Computed values

Crystal; System; Functional; Al-Cl distance (bond that the reaction forms) [Å]; Al-Cl Mayer bond order (bond that the reaction forms)
reactant complex (RC) for the ligand-exchange reaction RhCl(CO)2 + AlH(CH3)2 → RhH(CO)2 + Al(CH3)2Cl in the gas phase; 2S+1 = 1; ωB97X-D3(BJ); 2.28; 0.65